Simulation summary

HgPdP4 in Pc / PBEsol / mean distance from the Hg site to its 5 nearest neighbours: 2.662 Å